Simulation summary

Crystal; Symmetry; Functional; G-modulus [GPa]; Young's modulus of elasticity [GPa]
Ba2Sr2Ga2TiTeO12; R-3m; r2SCAN; 66; 173